rhombohedral ordered NaBr₀.₄Cl₀.₆ (R3̄m, no. 166) was studied in DD-RSH-CAM with spin-orbit coupling, where its calculated VBM–CBM gap equals 7.5 eV.
hexagonal KGeP (P6₃mc, no. 186) was studied in DFT-HSE06, where its calculated VBM–CBM gap equals 1.4 eV.